DFT results

calcite-type InBO₃, -4.5% (101̄0) biaxial strain, out-of-plane dimension fixed | PET-OMAD-S (machine-learned potential) | E_strain 53.43 meV atom⁻¹ | average in-plane stress (tensile positive) -20.11 GPa
intermetallic Co₂PtCu [Cm] | BLYP | magnetic moment 0.88 μB per atom
Na₂MnSiO₅ [P4/nmm] | PBE+U | cell parameter a 6.448 angstrom | lattice parameter c 5.176 angstrom
Be₂Zn₃Se₂Te₃ [R3m] | DFT (PBE) | hole conductivity effective mass (directional harmonic mean) 0.278 m_e | Hill shear modulus 27.80 GPa | polycrystalline Young's modulus (Hill) 70.82 GPa | elastic stiffness c11 89.79 GPa | elastic stiffness c12 32.94 GPa
W₂TeO₉ [P3̄m1] | PET-OMAD-S (machine-learned potential) | lowest q = 0 optical phonon frequency ν_opt (minus sign if imaginary) -30.93 cm^-1
Mg3CdZn2O6 [P3m1] | DFT (PBE) | elastic stiffness c13 85.08 GPa | elastic stiffness c33 167.5 GPa | elastic stiffness c44 32.67 GPa
zirconium carbide (Zr₃C₂) [P6₃/mmc] | DFT (PBEsol) | electronic DOS in a window of about ±0.2 eV centered on the Fermi energy 0.215 states/eV per atom
lanthanum yttrium copper antimonide (LaYCu₂Sb₄) [P4mm], -1.2% uniaxial deformation along [100] | DFT (PBEsol) | cell volume per atom 22.9 Å³ per atom